zinc-blende InAs (F-43m), Cl on As's site, charge +2 by GGA-PBEsol => distance from Cl to In (the 4 nearest In) 2.91 Å